[WC] Bi2S3, freestanding sheet (remark: without LO-TO splitting): maximum zone-center phonon frequency (no LO-TO splitting) = 263 1/cm
[SevenNet-l3i5 (machine-learned potential)] La2LuO6Y [P3m1]: volume = 14.9 Å³ per atom